rVV10 predicts that Te₄Sb₃AsCl₄ in Cm (remark: doubtful) has a mean electron effective mass of 0.28 electron masses.

DFT (PBEsol) predicts that Na₂FrAsTe₄ in I4̄2m (remark: doubtful: the gap is so narrow that the bands may be inverted) has a mean electron effective mass of 0.52 electron masses.

DFT (PBEsol) predicts that Zn₄CdO₅ in C2/m has a mean electron effective mass of 0.16 electron masses.

rVV10 gives InIBr₂ in Cm a mean electron effective mass of 0.28 electron masses.